First-principles data

Crystal & Space group & Case & Functional & Result \\
\hline
MgTaCoB6 & Pmma & - & r²SCAN & largest atomic moment 0.70 μB; magnetisation 0.00 T; size of the spin polarisation at Fermi level 0.00 %; lead of parallel spins over the best other order -13 meV per magnetic atom \\
MgRhBi & P21/c & - & Meep, on r²SCAN+rVV10 & contrast of the mask's dense lines 93.0 %; mask's difference in best focus between two pitches 10.8 nm \\
LaZnSb2 & P21/c & - & optB86b-vdW & density 6.99 g/cm³; energy above competing phases 12 meV/atom; states at Fermi level 0.27 per eV per atom \\
MgScTe2 & Pmma & - & r²SCAN & calculated band gap 0.0 eV \\
Ba4La2Zn & I4/mmm & - & r²SCAN & net magnetic moment 0.0 μB per atom \\
LaFe6Pt2InSb24 & R-3 & element: In & r²SCAN, harmonic & root-mean-square displacement of In along one axis at 298 K by r2SCAN 0.238 Å \\
(131)-oriented InPb4Bi surface & Amm2 & - & r²SCAN & surface energy 0.3 J/m² \\
Y3Zr9Pt9Au3Sb16 & P1 & - & r²SCAN & calculated Kane energy of the transition across the least direct gap 0.23 eV \\